We ran HSE06 on r2SCAN geometries on an O vacancy (charge +1; the missing O was bonded to 4 Zn; nearest metals Zn at 1.7 Å, Zn at 1.9 Å, Zn at 2.1 Å, Zn at 2.5 Å and Zn at 3.4 Å) in a-Ga-Zn-O (cation ratio Ga:Zn = 1:5) (remark: not checked against measurements; a learned potential made the glass; this form is never the stable one in HSE06) and found that its second-moment width √M_2 of the full In, Ga and H ESR hyperfine envelope is 0.2 mT, its rms width of the whole ESR spectrum from In, Ga and H hyperfine coupling with the dominant nucleus omitted is 0.1 mT and its fractional spin participation ratio in a supercell of approximately 150 atoms is 0.061.
We ran PBEsol on defect pyrochlore CaHfO₃ (at equilibrium lattice parameters) (remark: not checked against measurements; the defect-pyrochlore cell is probably only metastable; the defect-pyrochlore cell is partly reconstructed; the defect-pyrochlore cell's phonons weren't tested) and found that its E − E_perovskite is 1077.5 meV per formula unit.
We ran TASK on r2SCAN geometries on SnO₂:P (P42/mnm, 6.25% of the Sn sublattice, [P] = 1.7×10²¹ cm⁻³) (neutral dopants in a periodic supercell, undoped r2SCAN lattice parameters, without SOC) (remark: not checked against measurements; the Fermi level is uncertain) and found that its E_F − E_CBM is 1.537 eV.
When vacancy-mediated migration of molybdenum in titanium diboride (space group P6/mmm, #191) (Ti-site substitutional–vacancy pair, vacancy also on the Ti site) is calculated with PBEsol on r2SCAN geometries (remark: not checked against measurements; may not be converged with the cell's size), the binding energy of the solute–vacancy pair (positive values mean binding) is 0.53 eV.